Computed values

According to rev-vdW-DF2, the reaction Ru(C2H5)Cp(CO)2* + O* → Ru(C2H4)Cp(CO)2* + OH* on Ru(10-15) precovered with 5.9 O per nm² (A = 1.69 nm²) (remark: this method missed its lab check on clean surfaces' barriers; the layer rearranges into a higher form than its reference, and a lower one may exist; the search may have missed a lower arrangement of the layer) has a reaction barrier referenced to the separately adsorbed reactants of 1.96 eV.